- cesium dititanate in #12: DFT-r2SCAN (remark: doubtful) electron effective mass 3.63 m₀
- Sc4La3BiO12 in #1, +2% (001) biaxial strain, out-of-plane dimension fixed: DFT-HSE06 calculated bandgap energy 4.7 eV
- AuIn2 in Fm-3m, +0.5% biaxial strain in the (110) plane: DFT (LDA) frequency of the lowest Γ-point optical mode (negative values denote imaginary frequencies) 122.3 cm⁻¹
- Mg2AlNbO6 in #146: MACE-MPA-0 (machine-learned potential) frequency of the lowest Γ-point optical mode (negative values denote imaginary frequencies) 202.5 cm⁻¹
- La2Ni in I4/mcm: PET-OMat-S (machine-learned potential) ΔHf -0.2 eV per atom
- Nb4Ir in #87: PET-OMat-S (machine-learned potential) cell volume per atom 17 A^3/atom
- RhPd in #166: DFT (LDA) cell volume per atom 14 A^3/atom
- YCu3P in I4mm: DFT-HSE06 bulk modulus B0 109 GPa
- FeGa2Te4 in #111, uniaxial strain ε = -1.2% along [001]: DFT-r2SCAN (remark: not the ground state) magnetic moment 0.6 μB per atom
- Ta2SiGe in #65: WC calculated bandgap energy 0.0 eV
- antimony trioxide in #43: DFT-PBEsol volumetric mass density 4.111 g/cc, average nearest-neighbor distance ⟨dNN⟩ 1.968 Å, cell length a 4.898 Å, b 18.85 Å, c 10.21 Å, average nearest-neighbor distance at the 3-coordinate Sb site 1.971 Å [expt.: Sb2O3 (phase not stated): density = 5.5 g/cm³]
- Zr2Nb5 in R-3m: SevenNet-l3i5 (machine-learned potential) (remark: doubtful: it relaxed to a cell whose proportions differ from the given one's by over 8%) G_VRH 26.74 GPa, modulus of elasticity (Hill average) 75.21 GPa, C11 152.6 GPa, C12 114.5 GPa, C13 117.0 GPa, C33 227.2 GPa
- TiRh2Pd in P4/mmm: DFT-HSE06 (remark: without LO-TO splitting) maximum zone-center phonon frequency (no LO-TO splitting) 244 cm⁻¹
- BaCaBeN2 in #63: AM05 cell volume per atom 17 A^3/atom
- B4P2BiSb in #115: MS0 cell volume per atom 15 A^3/atom
- HgCN2 in P21/c: r²SCAN+rVV10 (remark: without LO-TO splitting) maximum zone-center phonon frequency (no LO-TO splitting) 2102 cm⁻¹